Calculated properties

## diamond cubic Si (Fd-3m), Tc on Si's site, charge 0, spin 1/2, about D2d symmetry, nucleus: Si with 4 Si at 2.35 to 2.36 Å, 3.87 Å from the atom with the most spin, mean of 8 alike
PBEsol on HSE06 geometries results
remark: another electronic state than HSE06's; not a gapped ground state in this method; the isotropic part lacks core polarization
²⁹Si a_iso: -0.14 MHz
anisotropic HF interaction constant b for ²⁹Si (defined by A∥ = a + 2b): 0.20 MHz